{"compound": "polar orthorhombic (Pca21) ZrO2 with Ga on 6.25% of the cation sites and compensating vacancies on 1.56% of the O sites", "system": "clamped to the polar phase's (001) plane at +3% biaxial strain, in its own lowest orientation, one quasi-random Zr30Ga2O63 cell", "method": "r²SCAN+rVV10", "Q_Bader(Ga), mean [e]": 1.99, "Q_Bader(Zr), mean [e]": 2.69, "Q_Bader(O), mean [e]": -1.34}